YLuV2O8 [#119], (100) facet, 3.6 Å thick film / PBE / mean nearest-neighbour distance: 1.812 Å / vertical distance between the film's topmost and bottommost nuclei: 2.541 Å / shortest interatomic distance: 1.704 Å
ordered Ta0.5Nb0.5 [#65], (010) facet, 4.6 Å thick film / PBEsol / mean nearest-neighbour distance: 2.674 Å / vertical distance between the film's topmost and bottommost nuclei: 2.137 Å / shortest interatomic distance: 2.655 Å
Ta2ZrN3 [#189], (10-10) facet, 18.3 Å thick film / PBE / mean nearest-neighbour distance: 2.114 Å / vertical distance between the film's topmost and bottommost nuclei: 17.61 Å / shortest interatomic distance: 1.933 Å
Y2Sc2InN5 [#12], (100) facet, 19.1 Å thick film / PBEsol / mean nearest-neighbour distance: 2.190 Å / vertical distance between the film's topmost and bottommost nuclei: 17.72 Å / shortest interatomic distance: 2.007 Å